Relaxed structures from a DFT study of Al on La's site next to N on O's site in La2O3 (P-3m1)

They can include metastable forms and reference structures, such as a clean host or a free molecule. Learned potentials proposed many of the starting structures, and made any amorphous part.

A periodic cell (AlLa47NO71, charge +4, net moment 1 μB), relaxed in HSE06:
120
Lattice="0 13.5758 0 11.757 -6.7879 0 0 -6.7879 -12.2783" pbc="T T T"
O 4.312 -4.51 -11.6
O 7.37 -4.649 -11.531
O 9.796 -7.93 -11.412
O 0.04 -4.538 -11.388
O 11.685 -4.532 -11.372
O 1.898 -1.121 -11.413
O 5.897 -1.145 -11.382
O 9.818 -1.12 -11.389
O 3.886 2.178 -11.388
O 7.846 2.253 -11.353
O 1.983 5.693 -11.336
O 5.725 -7.543 -11.087
La 11.722 -9.05 -10.75
La 2.006 -5.586 -10.8
La 3.858 -2.178 -10.782
La 7.885 -2.231 -10.756
La 9.675 -5.679 -10.719
Al 5.824 -4.751 -10.736
La 1.867 1.116 -10.736
La 5.885 1.121 -10.737
La 9.821 1.142 -10.727
La 3.807 4.353 -10.698
La 0.004 4.528 -10.745
La 7.902 -9.058 -10.624
N 5.403 -6.569 -10.26
O 4.303 -6.816 -9.523
O 5.832 -3.629 -9.374
O 2.145 -3.499 -9.362
O 9.784 -10.165 -9.278
O 9.608 -3.503 -9.317
O 1.959 3.418 -9.271
O 5.867 3.466 -9.266
O 11.742 -6.767 -9.191
O 3.912 -0.066 -9.213
O 7.846 -0.068 -9.203
O 0.037 6.785 -9.194
O 8.154 -6.938 -9.069
La 9.874 -7.926 -7.668
La 7.852 -4.635 -7.697
La 11.714 -4.575 -7.683
La 3.973 -4.501 -7.672
La 2.011 -1.091 -7.708
La 5.877 -1.065 -7.691
La 9.707 -1.134 -7.708
La 7.879 2.247 -7.668
La 3.913 2.296 -7.678
La 1.798 5.595 -7.67
La 5.99 5.591 -7.666
La 0.06 9.006 -7.72
O 0.129 -2.314 -7.07
O 3.956 -2.285 -7.063
O 7.771 -2.336 -7.088
O 11.648 -2.298 -7.054
O 9.839 1.131 -7.064
O 5.877 1.171 -7.078
O 3.886 4.607 -7.112
O 2.053 7.863 -7.115
O 5.874 -5.747 -7.021
O 1.949 1.17 -7.047
O 7.901 4.474 -6.985
O 9.817 -5.661 -6.944
O 3.962 -4.521 -5.256
O 2.029 -1.077 -5.257
O 5.874 -1.097 -5.273
O 9.7 -1.11 -5.259
O 3.907 2.314 -5.25
O 1.857 5.632 -5.264
O 0.055 9.037 -5.278
O 9.881 -7.955 -5.184
O 7.803 -4.571 -5.237
O 11.743 -4.504 -5.198
O 7.871 2.232 -5.219
O 5.903 5.56 -5.217
La 7.794 -2.332 -4.653
La 3.852 4.585 -4.656
La 5.882 -5.755 -4.591
La 0.116 -2.266 -4.608
La 3.932 -2.29 -4.627
La 11.638 -2.245 -4.573
La 9.872 1.146 -4.624
La 1.922 1.173 -4.611
La 5.879 1.151 -4.59
La 7.923 4.517 -4.59
La 2.006 7.913 -4.605
La 9.778 -5.675 -4.55
O 3.88 6.803 -3.177
O 9.688 -3.333 -3.059
O 11.663 0.003 -3.078
O 7.843 6.748 -3.092
O 2.034 10.235 -3.116
O 5.878 -3.206 -3
O 0.093 0.019 -3.028
O 9.757 3.314 -2.996
O 2.011 3.378 -3.008
O 4.102 0.106 -2.877
O 5.885 3.192 -2.871
O 7.58 0.097 -2.836
La 5.85 -1.227 -1.69
La 7.903 2.321 -1.664
La 3.836 2.395 -1.702
La 0 2.263 -1.554
La 1.886 5.682 -1.579
La 9.838 5.682 -1.556
La 7.838 -4.49 -1.502
La 1.991 -1.102 -1.516
La 9.723 -1.126 -1.517
La 11.703 2.26 -1.523
La 5.908 5.65 -1.536
La 3.885 9.035 -1.549
O 9.798 -5.636 -0.9
O 11.704 -2.267 -0.917
O 1.997 1.187 -0.853
O 7.891 4.542 -0.878
O 3.873 4.619 -0.924
O 1.917 7.938 -0.918
O 5.875 7.918 -0.922
O 0.044 11.325 -0.885
O 3.953 -2.29 -0.791
O 9.731 1.15 -0.841
O 7.715 -2.224 -0.738

A periodic cell (AlLa47NO71, charge +2, net moment 1 μB), relaxed in HSE06:
120
Lattice="0 13.5758 0 11.757 -6.7879 0 0 -6.7879 -12.2783" pbc="T T T"
O 3.914 2.287 -11.462
O 11.722 -11.33 -11.351
O 5.889 -7.924 -11.414
O 3.942 -4.514 -11.44
O 1.946 -1.187 -11.378
O 5.876 -1.187 -11.396
O 9.81 -1.116 -11.362
O 7.735 2.247 -11.395
O 0.05 2.263 -11.417
O 1.96 5.678 -11.382
O 9.773 -7.913 -11.307
O 7.893 -4.525 -11.287
La 1.976 -5.605 -10.782
La 11.749 -2.265 -10.771
La 1.978 1.079 -10.774
La 5.821 1.058 -10.776
La 3.933 4.537 -10.804
La 7.823 -9.064 -10.726
La 11.735 -9.071 -10.694
La 9.862 -5.651 -10.703
La 5.888 -5.646 -10.731
La 3.915 -2.3 -10.735
La 7.852 -2.245 -10.688
La 9.736 1.144 -10.726
O 9.754 -10.223 -9.211
O 3.927 -6.783 -9.207
O 2.004 -3.516 -9.183
O 5.824 -3.448 -9.161
O 7.762 0.024 -9.213
O 0.094 0.077 -9.193
O 3.907 0.068 -9.241
O 2.028 3.436 -9.186
O 0.032 6.754 -9.161
O 7.758 -6.829 -9.142
O 9.959 -3.337 -9.146
O 5.738 3.483 -9.148
La 1.947 5.696 -7.977
La 5.899 5.648 -7.754
La 9.778 -7.928 -7.686
La 7.819 -4.544 -7.692
La 5.879 -1.107 -7.66
La 7.838 2.233 -7.684
La 0.035 2.298 -7.668
La 3.922 2.351 -7.737
La 0.014 9.031 -7.685
La 3.906 -4.538 -7.647
La 9.868 -1.165 -7.649
La 1.97 -1.06 -7.644
O 9.799 -5.653 -7.068
O 7.838 -2.271 -7.056
O 0.027 -2.248 -7.068
O 5.88 -5.713 -6.968
O 3.905 -2.256 -7.003
O 9.807 1.107 -7.045
O 5.8 1.177 -6.986
O 7.827 4.513 -7.035
O 2.062 1.211 -6.947
O 0.184 4.62 -6.874
O 3.783 4.657 -6.893
O 1.944 7.79 -6.903
O 9.801 -7.926 -5.271
O 7.817 -4.556 -5.255
O 11.736 -4.551 -5.289
O 9.783 -1.161 -5.253
O 7.861 2.221 -5.281
O 11.737 2.295 -5.262
O 3.933 -4.538 -5.182
O 1.964 -1.058 -5.204
O 5.883 -1.099 -5.228
Al 4.23 4.488 -5.177
O 5.745 5.41 -5.201
O 4.028 2.731 -5.041
La 5.912 -5.713 -4.619
La 9.802 -5.672 -4.611
La 7.828 -2.273 -4.6
La 0.006 -2.223 -4.603
La 3.924 -2.234 -4.591
La 9.801 1.101 -4.595
La 5.884 1.199 -4.56
La 7.86 4.466 -4.574
La 11.694 -2.333 -4.481
La 1.993 1.267 -4.546
La 1.893 8.018 -4.537
N 3.14 5.723 -4.155
O 3.814 6.575 -3.333
O 9.847 -3.369 -3.157
O 0.044 6.727 -3.194
O 5.897 -3.423 -3.066
O 3.939 0.145 -3.13
O 9.798 3.384 -3.06
O 7.781 6.71 -3.139
O 1.944 10.128 -3.131
O 11.739 -6.772 -3.044
O 7.854 -0.013 -3.038
O 1.57 3.295 -2.992
O 6.191 3.299 -2.895
La 7.752 -4.555 -1.56
La 1.93 -1.068 -1.57
La 5.92 -1.1 -1.568
La 3.968 2.27 -1.604
La 1.886 5.54 -1.572
La 5.94 5.507 -1.586
La 0.013 9.054 -1.554
La 3.902 9.125 -1.564
La 11.713 -4.545 -1.529
La 9.763 -1.136 -1.513
La 7.879 2.259 -1.513
La 9.798 5.658 -1.547
O 3.907 -2.222 -0.975
O 3.904 4.521 -0.952
O 5.786 7.827 -1.018
O 1.992 7.853 -0.995
O 9.697 -5.665 -0.894
O 7.842 -2.291 -0.891
O 1.98 1.146 -0.904
O 5.895 1.124 -0.867
O 9.873 1.094 -0.86
O 0.014 11.318 -0.917
O 11.688 -2.256 -0.822
O 7.886 4.531 -0.807

A periodic cell (AlLa47NO71, charge -1), relaxed in HSE06:
120
Lattice="0 13.5758 0 11.757 -6.7879 0 0 -6.7879 -12.2783" pbc="T T T"
Al 1.926 -5.63 -11.622
O 5.905 -7.936 -11.435
O 9.835 -7.947 -11.37
O 1.982 -7.435 -11.409
O 3.516 -4.774 -11.405
N 0.328 -4.708 -11.407
O 7.801 -4.556 -11.356
O 5.838 -1.161 -11.374
O 9.777 -1.156 -11.43
O 1.969 -1.094 -11.445
O 7.876 2.233 -11.364
O 0.002 2.317 -11.382
O 3.922 2.314 -11.373
La 0.096 -2.396 -10.774
La 9.967 1.118 -10.764
La 7.859 -9.07 -10.737
La 5.755 -5.689 -10.725
La 9.813 -5.656 -10.724
La 3.83 -2.363 -10.741
La 7.825 -2.275 -10.738
La 5.875 1.125 -10.726
La 1.956 1.157 -10.741
La 0.05 4.649 -10.738
La 3.881 4.65 -10.736
O 5.698 -3.501 -9.314
O 1.959 3.611 -9.331
O 9.888 -10.239 -9.247
O 7.852 -6.816 -9.178
O 9.78 -3.416 -9.186
O 7.763 -0.074 -9.152
O 0.018 0.123 -9.168
O 3.904 0.05 -9.193
O 5.893 3.385 -9.192
O 4.228 -6.961 -9.135
O 2.036 -3.02 -9.108
O 11.497 -0.246 -9.091
La 0.007 9.055 -7.778
La 9.809 -7.925 -7.716
La 7.833 -4.576 -7.689
La 3.908 -4.51 -7.736
La 11.716 -4.52 -7.692
La 9.786 -1.152 -7.695
La 1.975 -1.098 -7.705
La 5.883 -1.116 -7.702
La 7.861 2.235 -7.711
La 3.959 2.287 -7.699
La 5.885 5.649 -7.694
La 1.931 5.68 -7.748
O 1.954 7.941 -7.113
O 11.747 -9.05 -7.041
O 9.788 -5.667 -7.01
O 5.872 -5.636 -6.997
O 3.954 -2.258 -6.997
O 7.78 -2.337 -7.041
O 5.885 1.136 -7.027
O 9.813 1.148 -7.028
O 1.969 1.238 -7.032
O 0.017 4.5 -6.98
O 3.885 4.516 -7.013
O 7.888 4.478 -7.043
O 9.782 -7.93 -5.267
O 3.906 -4.531 -5.255
O 5.914 -1.129 -5.256
O 1.947 5.709 -5.283
O 0.009 9.053 -5.29
O 7.832 -4.557 -5.22
O 11.736 -4.534 -5.209
O 1.969 -1.097 -5.224
O 9.776 -1.131 -5.219
O 7.857 2.247 -5.242
O 3.945 2.265 -5.225
O 5.891 5.648 -5.224
La 11.749 -9.044 -4.632
La 5.859 -5.664 -4.591
La 9.791 -5.686 -4.572
La 3.946 -2.256 -4.618
La 7.842 -2.298 -4.593
La 5.9 1.115 -4.596
La 9.827 1.139 -4.606
La 1.962 1.169 -4.625
La 0.014 4.538 -4.598
La 3.885 4.55 -4.622
La 7.843 4.507 -4.601
La 1.946 7.944 -4.618
O 1.993 3.476 -3.159
O 11.697 -6.857 -3.11
O 5.854 -3.379 -3.052
O 9.754 -3.392 -3.054
O 4.004 -0.026 -3.108
O 9.829 3.403 -3.054
O 0.015 6.826 -3.075
O 1.952 10.2 -3.074
O 7.801 0.01 -3.001
O 5.894 3.365 -3.039
O 3.906 6.775 -3.05
O 7.851 6.755 -3.036
La 1.958 -1.153 -1.691
La 3.957 2.275 -1.681
La 11.728 -4.511 -1.599
La 5.884 -1.13 -1.562
La 9.796 5.641 -1.565
La 1.972 5.68 -1.572
La 7.846 -4.541 -1.527
La 9.796 -1.132 -1.535
La 7.821 2.238 -1.52
La 11.754 2.287 -1.535
La 5.872 5.642 -1.533
La 3.923 9.075 -1.529
O 1.987 1.126 -1.185
O 9.812 -5.654 -0.918
O 7.849 -2.279 -0.884
O 3.863 -2.228 -0.885
O 9.803 1.134 -0.874
O 5.822 1.159 -0.863
O 0.004 4.52 -0.942
O 3.917 4.46 -0.891
O 7.823 4.503 -0.882
O 1.963 7.95 -0.895
O 5.87 7.912 -0.881
O 0.066 11.352 -0.879

A periodic cell (AlLa47NO71, charge +4, net moment 1 μB), relaxed in DD-r2SCAN (22.5% exact exchange):
120
Lattice="0 13.59 0 11.7693 -6.795 0 0 -6.795 -12.2225" pbc="T T T"
O 7.377 -4.664 -11.47
O 4.326 -4.525 -11.53
O 9.809 -7.939 -11.35
O 0.049 -4.543 -11.322
O 11.703 -4.54 -11.308
O 5.908 -1.152 -11.316
O 1.909 -1.125 -11.348
O 9.83 -1.124 -11.327
O 3.898 2.184 -11.32
O 7.862 2.259 -11.288
O 1.993 5.697 -11.263
O 5.732 -7.543 -11.025
La 11.741 -9.058 -10.684
La 9.694 -5.689 -10.661
La 2.013 -5.597 -10.732
Al 5.837 -4.756 -10.678
La 3.867 -2.181 -10.719
La 7.899 -2.234 -10.695
La 1.879 1.116 -10.671
La 5.9 1.122 -10.672
La 9.838 1.14 -10.664
La 0.004 4.528 -10.678
La 7.909 -9.064 -10.565
La 3.822 4.359 -10.631
N 5.409 -6.57 -10.197
O 4.306 -6.814 -9.465
O 5.849 -3.633 -9.325
O 2.138 -3.488 -9.298
O 9.643 -3.498 -9.262
O 9.804 -10.176 -9.214
O 3.92 -0.06 -9.168
O 7.861 -0.065 -9.163
O 1.962 3.409 -9.212
O 5.883 3.468 -9.222
O 0.036 6.79 -9.151
O 11.748 -6.783 -9.148
O 8.146 -6.943 -9.016
La 7.863 -4.64 -7.656
La 2.014 -1.103 -7.669
La 5.89 -1.074 -7.662
La 9.731 -1.14 -7.672
La 0.061 9.019 -7.684
La 9.887 -7.936 -7.624
La 11.732 -4.578 -7.648
La 3.982 -4.509 -7.629
La 7.894 2.249 -7.637
La 3.919 2.291 -7.647
La 1.815 5.599 -7.637
La 6.006 5.604 -7.628
O 7.788 -2.337 -7.055
O 3.901 4.609 -7.083
O 2.059 7.869 -7.083
O 5.884 -5.747 -6.976
O 0.126 -2.316 -7.026
O 3.967 -2.289 -7.029
O 11.675 -2.3 -7.016
O 9.853 1.128 -7.028
O 1.954 1.162 -7.013
O 5.889 1.166 -7.05
O 9.831 -5.666 -6.908
O 7.912 4.477 -6.946
O 7.818 -4.571 -5.197
O 3.965 -4.526 -5.212
O 11.763 -4.511 -5.163
O 2.034 -1.087 -5.218
O 5.885 -1.103 -5.243
O 9.724 -1.117 -5.221
O 7.884 2.233 -5.184
O 3.916 2.312 -5.22
O 1.875 5.637 -5.229
O 5.915 5.573 -5.177
O 0.058 9.043 -5.243
O 9.889 -7.96 -5.144
La 0.111 -2.271 -4.566
La 3.942 -2.288 -4.589
La 7.81 -2.328 -4.616
La 5.89 1.148 -4.57
La 9.884 1.143 -4.59
La 1.932 1.167 -4.578
La 7.93 4.519 -4.552
La 3.869 4.585 -4.621
La 2.006 7.918 -4.569
La 5.893 -5.751 -4.547
La 9.795 -5.678 -4.513
La 11.669 -2.252 -4.538
O 11.697 0.006 -3.056
O 3.895 6.803 -3.134
O 7.853 6.765 -3.057
O 2.031 10.239 -3.075
O 9.711 -3.343 -3.031
O 5.887 -3.22 -2.975
O 0.095 0.013 -3.006
O 9.783 3.325 -2.982
O 2.015 3.383 -2.993
O 4.104 0.096 -2.868
O 5.895 3.205 -2.865
O 7.608 0.083 -2.833
La 5.861 -1.224 -1.662
La 7.918 2.321 -1.655
La 3.845 2.392 -1.689
La 1.898 5.689 -1.57
La 7.851 -4.5 -1.493
La 1.997 -1.108 -1.504
La 9.741 -1.13 -1.511
La 0.005 2.267 -1.543
La 11.731 2.264 -1.515
La 5.915 5.656 -1.53
La 9.854 5.686 -1.549
La 3.897 9.042 -1.538
O 9.816 -5.644 -0.89
O 11.723 -2.269 -0.91
O 7.903 4.538 -0.873
O 3.883 4.611 -0.912
O 1.93 7.944 -0.903
O 5.887 7.923 -0.908
O 0.049 11.337 -0.872
O 3.967 -2.289 -0.778
O 2.008 1.186 -0.844
O 9.746 1.151 -0.839
O 7.726 -2.223 -0.729

A periodic cell (AlLa47NO71, charge +2, net moment 1 μB), relaxed in DD-r2SCAN (22.5% exact exchange):
120
Lattice="0 13.59 0 11.7693 -6.795 0 0 -6.795 -12.2225" pbc="T T T"
O 5.896 -7.934 -11.361
O 3.944 -4.516 -11.387
O 0.047 2.264 -11.362
O 3.923 2.285 -11.413
O 11.739 -11.341 -11.293
O 9.785 -7.924 -11.251
O 1.95 -1.184 -11.317
O 5.885 -1.183 -11.339
O 9.82 -1.122 -11.31
O 7.751 2.248 -11.342
O 1.965 5.68 -11.319
O 7.897 -4.532 -11.237
La 3.941 4.535 -10.756
La 7.832 -9.074 -10.674
La 5.89 -5.653 -10.682
La 1.982 -5.612 -10.733
La 3.923 -2.299 -10.677
La 11.76 -2.27 -10.722
La 1.982 1.087 -10.722
La 5.832 1.064 -10.726
La 9.754 1.139 -10.67
La 11.751 -9.078 -10.635
La 9.866 -5.66 -10.647
La 7.86 -2.25 -10.633
O 9.769 -10.233 -9.162
O 3.94 -6.789 -9.165
O 7.784 0.02 -9.165
O 3.916 0.066 -9.19
O 2.03 3.423 -9.152
O 7.773 -6.831 -9.107
O 2.007 -3.51 -9.135
O 5.833 -3.449 -9.121
O 9.955 -3.348 -9.108
O 0.087 0.071 -9.148
O 5.754 3.474 -9.115
O 0.023 6.766 -9.127
La 1.953 5.699 -7.953
La 9.792 -7.936 -7.66
La 7.832 -4.548 -7.664
La 7.846 2.237 -7.659
La 3.926 2.347 -7.699
La 5.902 5.656 -7.721
La 0.012 9.039 -7.656
La 3.912 -4.546 -7.613
La 9.874 -1.163 -7.623
La 1.975 -1.07 -7.618
La 5.885 -1.109 -7.631
La 0.037 2.296 -7.64
O 9.813 -5.659 -7.04
O 0.027 -2.255 -7.041
O 3.914 -2.264 -6.973
O 7.849 -2.274 -7.027
O 9.817 1.107 -7.015
O 5.807 1.177 -6.956
O 7.831 4.522 -7.009
O 5.888 -5.722 -6.936
O 2.063 1.207 -6.919
O 0.19 4.625 -6.853
O 3.786 4.662 -6.857
O 1.949 7.789 -6.875
O 11.752 -4.551 -5.262
O 7.87 2.226 -5.258
O 9.813 -7.936 -5.245
O 7.827 -4.562 -5.225
O 9.802 -1.167 -5.224
O 1.967 -1.064 -5.181
O 5.893 -1.1 -5.2
O 11.752 2.293 -5.233
O 5.743 5.411 -5.167
O 3.935 -4.549 -5.148
Al 4.237 4.487 -5.149
O 4.032 2.737 -5.013
La 5.919 -5.72 -4.587
La 9.816 -5.679 -4.584
La 7.839 -2.277 -4.574
La 0.007 -2.228 -4.578
La 3.931 -2.235 -4.561
La 9.808 1.102 -4.568
La 7.869 4.471 -4.553
La 11.72 -2.332 -4.464
La 5.895 1.199 -4.533
La 1.994 1.259 -4.521
La 1.896 8.022 -4.51
N 3.148 5.718 -4.128
O 3.819 6.582 -3.31
O 0.044 6.733 -3.172
O 5.903 -3.424 -3.06
O 9.858 -3.378 -3.13
O 3.94 0.126 -3.119
O 7.801 6.719 -3.125
O 1.946 10.147 -3.115
O 11.759 -6.774 -3.042
O 7.863 -0.005 -3.034
O 1.597 3.301 -2.971
O 9.807 3.384 -3.049
O 6.183 3.3 -2.888
La 7.772 -4.559 -1.562
La 1.936 -1.075 -1.574
La 5.924 -1.102 -1.571
La 3.966 2.283 -1.613
La 1.893 5.547 -1.565
La 5.942 5.514 -1.589
La 0.01 9.06 -1.554
La 3.909 9.128 -1.573
La 11.728 -4.549 -1.524
La 9.779 -1.141 -1.513
La 7.886 2.259 -1.509
La 9.805 5.661 -1.548
O 3.913 -2.23 -0.978
O 5.797 7.836 -1.028
O 1.994 7.865 -0.997
O 9.715 -5.675 -0.892
O 7.851 -2.292 -0.895
O 1.984 1.143 -0.907
O 5.895 1.124 -0.874
O 9.88 1.094 -0.861
O 3.911 4.53 -0.942
O 0.014 11.33 -0.92
O 11.703 -2.26 -0.818
O 7.893 4.534 -0.811

A periodic cell (AlLa47NO71, charge -1), relaxed in DD-r2SCAN (22.5% exact exchange):
120
Lattice="0 13.59 0 11.7693 -6.795 0 0 -6.795 -12.2225" pbc="T T T"
Al 1.93 -5.641 -11.559
O 5.903 -7.942 -11.386
O 9.793 -1.155 -11.382
O 1.971 -1.105 -11.393
O 9.842 -7.954 -11.322
O 1.985 -7.442 -11.348
O 3.517 -4.786 -11.345
N 0.334 -4.72 -11.344
O 7.809 -4.559 -11.307
O 5.845 -1.163 -11.325
O 7.881 2.237 -11.316
O 0.002 2.315 -11.33
O 3.924 2.312 -11.32
La 7.863 -9.076 -10.687
La 5.766 -5.695 -10.677
La 9.82 -5.664 -10.677
La 0.09 -2.397 -10.721
La 3.837 -2.363 -10.692
La 7.837 -2.275 -10.686
La 1.957 1.15 -10.687
La 5.883 1.125 -10.679
La 9.971 1.119 -10.713
La 0.046 4.649 -10.689
La 3.887 4.648 -10.686
O 5.726 -3.493 -9.269
O 1.96 3.585 -9.28
O 9.884 -10.241 -9.213
O 7.844 -6.819 -9.157
O 9.8 -3.405 -9.162
O 3.905 0.025 -9.166
O 5.889 3.402 -9.167
O 4.211 -6.959 -9.083
O 2.036 -3.049 -9.056
O 7.788 -0.066 -9.13
O 0.02 0.096 -9.139
O 11.523 -0.235 -9.044
La 0.018 9.054 -7.765
La 9.824 -7.936 -7.695
La 7.835 -4.577 -7.67
La 3.905 -4.525 -7.718
La 11.736 -4.521 -7.671
La 9.797 -1.152 -7.667
La 1.975 -1.107 -7.674
La 5.883 -1.125 -7.683
La 7.872 2.239 -7.692
La 3.955 2.291 -7.677
La 1.936 5.69 -7.725
La 5.891 5.654 -7.666
O 1.956 7.943 -7.075
O 11.757 -9.067 -7.018
O 9.798 -5.671 -7.001
O 5.88 -5.642 -6.975
O 3.959 -2.266 -6.973
O 7.789 -2.335 -7.02
O 5.888 1.137 -7.017
O 1.971 1.23 -7.011
O 9.822 1.151 -7.008
O 0.017 4.503 -6.957
O 3.89 4.517 -6.987
O 7.896 4.486 -7.023
O 1.95 5.707 -5.253
O 0.01 9.058 -5.266
O 9.795 -7.936 -5.245
O 7.841 -4.558 -5.202
O 3.91 -4.54 -5.233
O 11.75 -4.541 -5.192
O 1.969 -1.106 -5.197
O 5.916 -1.13 -5.235
O 9.787 -1.132 -5.197
O 3.947 2.264 -5.203
O 7.863 2.25 -5.226
O 5.897 5.653 -5.201
La 11.76 -9.062 -4.612
La 5.868 -5.669 -4.57
La 9.8 -5.688 -4.558
La 3.949 -2.266 -4.598
La 7.848 -2.297 -4.573
La 5.906 1.117 -4.583
La 9.834 1.141 -4.587
La 1.962 1.164 -4.599
La 0.011 4.54 -4.575
La 7.851 4.512 -4.582
La 3.894 4.55 -4.599
La 1.949 7.948 -4.593
O 11.719 -6.854 -3.095
O 9.767 -3.395 -3.051
O 3.999 -0.025 -3.095
O 9.835 3.404 -3.05
O 1.991 3.463 -3.136
O 0.011 6.826 -3.06
O 1.955 10.199 -3.064
O 5.861 -3.385 -3.046
O 7.811 0.011 -3.003
O 5.901 3.373 -3.038
O 3.914 6.78 -3.037
O 7.857 6.766 -3.032
La 1.961 -1.153 -1.69
La 3.956 2.272 -1.679
La 11.746 -4.521 -1.599
La 5.887 -1.131 -1.566
La 9.808 5.65 -1.569
La 1.971 5.679 -1.573
La 7.854 -4.545 -1.533
La 9.807 -1.133 -1.542
La 7.83 2.243 -1.527
La 5.878 5.647 -1.539
La -0.001 9.08 -1.537
La 3.924 9.079 -1.532
O 1.991 1.122 -1.17
O 9.82 -5.659 -0.924
O 7.854 -2.279 -0.893
O 3.867 -2.234 -0.889
O 9.812 1.136 -0.88
O 5.83 1.16 -0.869
O 0.002 4.521 -0.944
O 3.922 4.461 -0.894
O 7.835 4.51 -0.89
O 5.876 7.919 -0.887
O 1.964 7.951 -0.897
O 0.066 11.361 -0.884

A periodic cell (AlLa47NO71, charge +4, net moment 1 μB), relaxed in r2SCAN:
120
Lattice="0 13.632 0 11.8057 -6.816 0 0 -6.816 -12.2535" pbc="T T T"
O 4.34 -4.544 -11.558
O 7.405 -4.682 -11.496
O 9.84 -7.963 -11.379
O 0.05 -4.56 -11.352
O 1.914 -1.129 -11.378
O 9.861 -1.127 -11.357
O 3.91 2.189 -11.351
O 11.739 -4.556 -11.339
O 5.927 -1.155 -11.345
O 7.886 2.266 -11.318
O 1.996 5.715 -11.293
O 5.747 -7.564 -11.057
La 2.024 -5.614 -10.758
La 11.777 -9.089 -10.71
La 9.723 -5.705 -10.688
Al 5.857 -4.774 -10.699
La 3.879 -2.189 -10.744
La 7.924 -2.242 -10.72
La 1.884 1.118 -10.698
La 5.918 1.126 -10.698
La 9.868 1.144 -10.691
La 3.83 4.373 -10.657
La 0.003 4.54 -10.704
La 7.934 -9.094 -10.591
N 5.435 -6.592 -10.2
O 4.299 -6.834 -9.478
O 5.868 -3.64 -9.342
O 2.145 -3.5 -9.325
O 9.673 -3.509 -9.288
O 9.834 -10.207 -9.243
O 11.785 -6.802 -9.169
O 3.929 -0.061 -9.192
O 7.888 -0.064 -9.186
O 1.965 3.417 -9.239
O 5.902 3.48 -9.248
O 0.033 6.811 -9.168
O 8.177 -6.96 -9.038
La 7.888 -4.653 -7.676
La 11.769 -4.592 -7.669
La 2.02 -1.106 -7.691
La 5.908 -1.08 -7.685
La 9.762 -1.14 -7.693
La 3.931 2.298 -7.668
La 7.918 2.256 -7.659
La 1.822 5.619 -7.659
La 6.023 5.623 -7.652
La 0.062 9.046 -7.705
La 9.919 -7.96 -7.645
La 3.994 -4.523 -7.648
O 7.814 -2.344 -7.073
O 5.907 1.169 -7.071
O 3.913 4.622 -7.101
O 2.065 7.895 -7.097
O 5.903 -5.765 -6.992
O 0.127 -2.324 -7.044
O 3.978 -2.296 -7.046
O 11.712 -2.307 -7.035
O 9.883 1.134 -7.045
O 1.961 1.167 -7.03
O 7.937 4.492 -6.967
O 9.862 -5.682 -6.923
O 5.904 -1.106 -5.262
O 0.059 9.071 -5.254
O 9.922 -7.984 -5.156
O 7.841 -4.585 -5.208
O 3.979 -4.539 -5.223
O 11.8 -4.525 -5.175
O 2.04 -1.089 -5.232
O 9.754 -1.118 -5.235
O 7.907 2.24 -5.2
O 3.929 2.319 -5.234
O 5.934 5.589 -5.192
O 1.88 5.654 -5.244
La 5.912 -5.771 -4.557
La 0.113 -2.279 -4.576
La 3.955 -2.294 -4.598
La 7.833 -2.333 -4.625
La 9.914 1.147 -4.599
La 1.938 1.171 -4.588
La 5.908 1.151 -4.582
La 7.955 4.534 -4.564
La 3.882 4.599 -4.632
La 2.014 7.942 -4.578
La 9.825 -5.695 -4.522
La 11.704 -2.258 -4.549
O 11.733 0.003 -3.064
O 3.907 6.822 -3.147
O 7.877 6.783 -3.067
O 2.038 10.273 -3.085
O 9.739 -3.351 -3.039
O 5.905 -3.224 -2.98
O 0.097 0.012 -3.011
O 9.811 3.334 -2.989
O 2.022 3.393 -2.998
O 4.118 0.094 -2.878
O 5.914 3.216 -2.872
O 7.63 0.081 -2.842
La 5.879 -1.22 -1.662
La 7.939 2.326 -1.658
La 3.861 2.398 -1.694
La 1.904 5.704 -1.576
La 9.884 5.703 -1.555
La 7.875 -4.512 -1.5
La 2.002 -1.112 -1.51
La 9.771 -1.135 -1.518
La 0.006 2.272 -1.549
La 11.766 2.269 -1.523
La 5.934 5.672 -1.536
La 3.91 9.073 -1.544
O 9.845 -5.661 -0.895
O 11.758 -2.277 -0.912
O 3.896 4.625 -0.913
O 7.928 4.551 -0.874
O 5.905 7.948 -0.912
O 1.936 7.968 -0.909
O 0.048 11.371 -0.876
O 3.978 -2.296 -0.779
O 2.017 1.189 -0.847
O 9.776 1.154 -0.844
O 7.749 -2.23 -0.731
